Computed values

With r2SCAN+rVV10, we obtain for amorphous Si0.92Zr0.08OxNy (N/(N+O) = 0.84) (remark: a learned potential made the glass) a density of 3.19 g/cm³.